Simulation summary

Formula, Functional, Density of states N(E) averaged over approximately EF ± 0.2 eV [states/eV per atom], Average vF [10⁵ m/s], G_VRH [GPa], Hill-averaged Young's modulus [GPa], Elastic stiffness c11 [GPa], Elastic stiffness c12 [GPa]
purple plague (gold dialuminide), PBEsol, 0.303, 10.88, 42.00, 112.4, 154.9, 95.95